Crystal & Space group & System & Functional & Result \\
\hline
TmNiSb & F-43m & - & PBEsol & formation enthalpy -0.76 eV/atom \\
BaO$_{6}$SrTi$_{2}$ & Pm, #6 & (100) plane strained biaxially by +0.8% & PBEsol & longest Ti–X distance (X = first-shell neighbor) 2.196 Å; perpendicular strain ε$_{⊥}$ along the (100) normal -0.933 % \\